| formula | symmetry | functional | V/N [Å3/atom] |
|---|---|---|---|
| Hf3Ga2C4P | R3m, no. 160 | PET-MAD-S 1.6 (machine-learned potential) | 12.8 |